DFT results

When a Sr<sub>2</sub>CdTeO<sub>6</sub>(010) slab (C2/m, monoclinic) (11.5 Å film) is calculated with DFT (LDA) (remark: doubtful: it includes the strain energy of another functional's geometry), the surface energy is 1.11 J/m^2.
When an Al<sub>2</sub>MoO<sub>6</sub>(001) slab (P4<sub>2</sub>/mnm, tetragonal) (17.1 Å film) is calculated with PBEsol+U (remark: doubtful: it includes the strain energy of another functional's geometry), the surface energy is 1.52 J/m^2.
We ran DFT-HSE06 on the (001) surface of Cs2PdH2 (Pnnm) (8.1 Å film) and found that its surface energy is 0.17 J/m^2.
When a NbWO<sub>4</sub>(110) slab (I4<sub>1</sub>md, tetragonal) (4.9 Å film) is calculated with HISS (remark: doubtful: it includes the strain energy of another functional's geometry), the surface energy is 1.53 J/m^2.
When a PdAs<sub>2</sub>O<sub>6</sub>(11-20) slab (P-31m, trigonal) (7.4 Å film) is calculated with DFT-PBEsol (remark: doubtful: the cells may differ in a second way, such as a distortion that only some of them made, so their differences needn't come from the stated change), the surface energy is 0.97 J/m^2.
We ran PET-OMat-S (machine-learned potential) on a CaPdBi(110) slab (F-43m, cubic) (7.1 Å film) and found that its surface energy is 0.63 J/m^2.
When a VAlO<sub>3</sub>(100) slab (P2<sub>1</sub>/m, monoclinic) (19.6 Å film) is calculated with PBEsol+U (remark: not the ground state; doubtful: it includes the strain energy of another functional's geometry), the surface energy is 1.81 J/m^2.
When the (110) surface of AgAt (F-43m) (7.0 Å film) is calculated with optB86b-vdW (remark: doubtful: it includes the strain energy of another functional's geometry), the surface energy is 0.18 J/m^2.
We ran DFT-PBEsol on a CaZrP(001) slab (P4/nmm, tetragonal) (7.7 Å film) and found that its surface energy is 0.51 J/m^2.
When a Ca<sub>2</sub>Nb<sub>2</sub>O<sub>7</sub>(110) slab (C2/m, monoclinic) (16.4 Å film) is calculated with rev-vdW-DF2 (remark: doubtful: it includes the strain energy of another functional's geometry), the surface energy is 0.82 J/m^2.
When the (001) surface of YIr4Ga6 (I-42m) (13.8 Å film) is calculated with PET-OMAD-S (machine-learned potential), the surface energy is 1.86 J/m^2.
When the (10-11) surface of Pt3Ag2 (R-3m) (9.6 Å film) is calculated with EAM (force field), the surface energy is 1.84 J/m^2.
When the (100) surface of BaIn2Ga2 (I4/mmm) (9.5 Å film) is calculated with MACE-MPA-0 (machine-learned potential), the surface energy is 0.49 J/m^2.
When a fergusonite GdTaO<sub>4</sub>(110) slab (C2/c, monoclinic) (14.4 Å film) is calculated with DFT-r2SCAN, the surface energy is 1.19 J/m^2.
We ran HSE12s on the (100) surface of Mg4PtCu (I422) (12.8 Å film) (remark: doubtful: it includes the strain energy of another functional's geometry) and found that its surface energy is 1.12 J/m^2.
When the (010) surface of Mg2CdHgSe4 (Cm) (10.7 Å film) is calculated with DFT-r2SCAN, the surface energy is 0.41 J/m^2.